Calculated properties

a (0001)-oriented Ag1 Au3 Pd3 surface (P63/m) (11.7 Å thick) was studied in PET-OMat-S (machine-learned potential), where its surface formation energy equals 0.91 J/m^2.